DFT results

| Crystal | Space group | Case | Method | Remark | Result |
|---|---|---|---|---|---|
| Sc5Si3 | P63/mcm | dilute In solute | DFT (r2SCAN) | it replaces Si; with a chemical potential of -2.16 eV for the replaced atom | ΔH_sol (elemental solute reference) -0.90 eV |
| orthorhombic dinickel silicide | - | isolated Pt impurity | DFT (r2SCAN) | it replaces Ni; with a chemical potential of -0.64 eV for the replaced atom | ΔH_sol (elemental solute reference) -0.56 eV |
| monoclinic Cu2Ga2Se3S(110) | C2 | Se-terminated, with Ga beneath, from the bulk band edges | DFT (r2SCAN) | - | EA 4.4 eV |
| trigonal BaLaPt2Zn2(0001) | P-3m1 | Zn-terminated, with Pt beneath and, on the other side, Ba-terminated, with Zn beneath | DFT (r2SCAN) | - | average surface energy 0.78 J m⁻²; directionally averaged mean tensile surface stress f 0.5 N/m |
| Y2Co7 | R-3m | (10-11) surface, ending in Y over Co and, on the other side, ending in Co over Y | DFT (r2SCAN) | - | average surface energy 1.71 J m⁻²; directionally averaged mean tensile surface stress f 2.3 N/m |
| trigonal InGa3N4 | P3m1 | v_In center, in equilibrium with the phases into which the crystal would decompose | r2SCAN with HSE06 band edges | further charges may be stable | formation energy at the VBM for charge state -3 10.48 eV |
| tetragonal Zn2TeSe | P-4m2 | F_Te center, in the growth that favours it most | r2SCAN+rVV10 with HSE06 band edges | - | formation energy at the VBM for charge state +1 0.25 eV; formation energy at the VBM for charge state 0 1.87 eV; formation energy at the VBM for charge state -1 2.68 eV |
| tetragonal rutile stannic oxide | - | N_O-Nb_Sn | hybrid DFT (HSE06) | - | metastable (+5/+4) charge transition level above the VBM 0.43 eV; metastable (+5/+4) charge transition level below the CBM 2.41 eV; metastable (+4/+3) charge transition level above the VBM 0.58 eV; metastable (+4/+3) charge transition level below the CBM 2.26 eV; metastable (+3/+2) charge transition level above the VBM 0.79 eV; metastable (+3/+2) charge transition level below the CBM 2.05 eV |
| normal spinel dimagnesium titanate | - | v_Mg center | r2SCAN with HSE06 band edges | - | (-1/-2) charge transition level above the VBM 1.92 eV; (-1/-2) charge transition level below the CBM 4.38 eV |
| monoclinic Ca3MgNi2(201) | C2/m | Ca-terminated, with Mg and 2 Ni beneath | r2SCAN+rVV10 | - | workfunction 2.8 eV |
| B2 HoCd(111) | - | terminated by half a layer of Cd, with Ho beneath | DFT (r2SCAN) | - | workfunction 3.3 eV |
| DyRhIn5 | P4/mmm | (100) surface, ending in DyRhIn2 over 3 In | DFT (r2SCAN) | - | workfunction 4.1 eV |